Calculated properties

| Compound | Space group | System | Theory | Result |
|---|---|---|---|---|
| FeBi2F8(010) surface | C2/m | 11.0 Å thick film | r²SCAN+rVV10 | electron affinity 3.43 eV |
| Cd3Zn4Se7 | R3 | - | LDA | calculated widest gap near the Fermi level 0.643 eV; calculated gap between filled and empty levels 0.643 eV |
| AlAsSe3 | C2/m | neutral Ar interstitial, 30-atom cell | GW (G₀W₀@r²SCAN) | calculated widest gap near the Fermi level 1.905 eV; calculated gap between filled and empty levels 1.905 eV |
| CoTeS | P3m1 | 2D sheet, 2-layer stack | rMS-RPBEl | density of states within about 0.2 eV of the Fermi level 0.445 states/eV per atom |